Task: estimate the r²SCAN+D3(BJ) result for SO2Cl2 (Fdd2) (at 4 GPa).
Answer: volume strain ε_V -18.14 %

Q: What does r²SCAN give for tetragonal Al5AsN2P2 (#119) (under an applied pressure of 1.5 GPa)?
A: The volume strain ε_V is -1.239 %.

Q: What does r²SCAN give for h-MgO (#194) (under an applied pressure of 4 GPa)?
A: The volume strain ε_V is -2.652 %.

Q: What does r²SCAN+rVV10 give for trigonal Hf2Se4Te2Zr (#156) (under an applied pressure of 3 GPa)?
A: The volume strain ε_V is -7.436 %.

Task: estimate the r²SCAN result for rhombohedral MgSnTe2 (#166) (under an applied pressure of 2 GPa).
Answer: volume strain ε_V -3.871 %

Task: estimate the r²SCAN result for tetragonal CoRhTaZn (#119) (under an applied pressure of 5 GPa).
Answer: volume strain ε_V -2.053 %

Q: What does HSE give for tetragonal Ca3Se4Sn (#123) (under an applied pressure of 1 GPa)?
A: The volume strain ε_V is -1.858 %.

Task: estimate the HSE result for tetragonal CdMg5O8Zn2 (#123) (under an applied pressure of 10 GPa).
Answer: volume strain ε_V -5.229 %

Q: What does r²SCAN give for tetragonal GeO8Sn3 (#115) (under an applied pressure of 10 GPa)?
A: The volume strain ε_V is -5.144 %.

Q: What does r²SCAN give for tetragonal HfN2OZr (#107) (under an applied pressure of 3 GPa)?
A: The volume strain ε_V is -1.784 %.

Task: estimate the r²SCAN result for trigonal Si3Sn (#156) (under an applied pressure of 2 GPa).
Answer: volume strain ε_V -2.440 %

Task: estimate the HSE result for Cd3ZnSe4 (R3m) (at 1 GPa).
Answer: volume strain ε_V -1.823 %

Task: estimate the r²SCAN result for YPd2Al (P63/mmc) (at 3 GPa).
Answer: volume strain ε_V -2.498 %

Task: estimate the r²SCAN result for trigonal AlCu2GaO4 (#164) (under an applied pressure of 4 GPa).
Answer: volume strain ε_V -2.195 %

Task: estimate the r²SCAN result for rhombohedral CdP4STl4 (#160) (under an applied pressure of 0.5 GPa).
Answer: volume strain ε_V -0.881 %

Task: estimate the r²SCAN result for Ruddlesden-Popper Ba2O4Zr (#139) (under an applied pressure of 3 GPa).
Answer: volume strain ε_V -2.387 %

Task: estimate the r²SCAN result for rhombohedral Al3Ga2P5 (#160) (under an applied pressure of 4 GPa).
Answer: volume strain ε_V -4.024 %

Q: What does r²SCAN give for tetragonal CdP2Si (#122) (under an applied pressure of 2 GPa)?
A: The volume strain ε_V is -2.234 %.

Task: estimate the r²SCAN+rVV10 result for rhombohedral Se8Te3W (#166) (under an applied pressure of 1 GPa).
Answer: volume strain ε_V -3.211 %

Q: What does r²SCAN give for rhombohedral Mg3Se4Zn (#166) (under an applied pressure of 5 GPa)?
A: The volume strain ε_V is -6.058 %.

Task: estimate the r²SCAN result for trigonal Br6CsGeSc (#149) (under an applied pressure of 1 GPa).
Answer: volume strain ε_V -6.547 %

Q: What does r²SCAN give for tetragonal CuFeN (#129) (under an applied pressure of 12 GPa)?
A: The volume strain ε_V is -6.557 %.

Task: estimate the r²SCAN result for hcp Rh (#194) (under an applied pressure of 4 GPa).
Answer: volume strain ε_V -1.373 %

Q: What does HSE give for ZnTe (P63mc) (at 4 GPa)?
A: The volume strain ε_V is -6.931 %.